First-principles data

SrYPt2P2 in P-3m1, (11-20) surface, 8.2 Å film
functional: PBEsol
vacuum work function: 4.0 eV

Y4HfN5(110) surface in I4/m, 16.0 Å slab
functional: r2SCAN
mean nearest-neighbour distance: 2.289 Å
film thickness (nucleus to nucleus): 14.83 Å
minimum distance between any two atoms: 2.099 Å